Calculated properties

Calculations on Al$_{4}$Ni$_{3}$Co in No. 65 with GGA-PBEsol yield an a of 5.674 Å, a unit-cell edge length b of 11.48 Å and a lattice parameter c of 2.856 Å.
With LDA, we obtain for aluminum on the copper site in RhCuLi$_{2}$O$_{4}$ in No. 10 (substituted fraction x = 1/4) an electronic density of states near the Fermi level (within about 0.4 eV) of 0.490 states/eV per atom, an electron spin polarization in an energy window around E$_{F}$ of -8.74 %, a net magnetic moment of the simulation cell (spin only) of 0.834 Bohr magnetons and a largest on-site spin moment of 0.285 Bohr magnetons.
With PBEsol+DMFT, we obtain for silicon on the nitrogen site (site 1 of 3) in CrMg$_{3}$N$_{4}$ in No. 31 (12.5% Si-doped) a maximum dynamically screened moment of a d shell in the paramagnetic state of 0.143 Bohr magnetons and a max. d-shell μ$_{inst}$ of 1.766 Bohr magnetons.
With rVV10, we obtain for Re substituting for Sb (site 1 of 2) in hexagonal GeSb4Te7 in P-3m1 (1 in 12) (remark: doubtful) a net magnetic moment of the simulation cell (spin only) of 0.422 Bohr magnetons and a largest on-site spin moment of 0.178 Bohr magnetons.
With r²SCAN+SOC, we obtain for LiFrPo in No. 129 a calculated band gap E$_{g}$ of 1.0 eV.
With mBEEF, we obtain for a neutral missing molybdenum atom in Mo$_{2}$WNbSi$_{8}$ in No. 139 (24-atom supercell) an electronic density of states near the Fermi level (within about 0.4 eV) of 0.268 states/eV per atom.
With GGA-PBEsol, we obtain for strontium on the europium site in Al$_{4}$IrEuSi$_{2}$ in No. 123 (substituted fraction x = 1/4) an electronic density of states near the Fermi level (within about 0.4 eV) of 0.484 states/eV per atom, an electron spin polarization in an energy window around E$_{F}$ of 47.80 %, a net magnetic moment of the simulation cell (spin only) of 20.31 Bohr magnetons and a largest on-site spin moment of 6.738 Bohr magnetons.
With HSE, we obtain for the Pt$_{2}$MgSi$_{2}$ (010) surface in No. 12 (film 10.3 angstroms in thickness) a calculated band gap E$_{g}$ of 0.0 eV.
Calculations on a neutral missing technetium atom (6-fold site) in Tc$_{2}$P$_{3}$ in No. 12 (supercell of 30 atoms, under phosphorus-rich conditions) with HSE (remark: doubtful: it includes the strain energy of another functional's geometry) yield a ΔE$_{f}$ of 2.2 eV.
Calculations on the Al$_{2}$Ag$_{5}$ (110) surface in No. 139 (film 10.8 angstroms in thickness) with HSEsol yield an electronic density of states near the Fermi level (within about 0.2 eV) of 0.293 states/eV per atom.
Calculations on lead on the chromium site in hexagonal chromium disilicide (substituted fraction x = 1/9) with LDA yield a calculated gap between the highest occupied and lowest unoccupied levels of 0.000 eV.
With HSE03, we obtain for the (110) surface of ZrSnS4 in Imma (7.7 Å film) an electron affinity χ of 5.1 eV.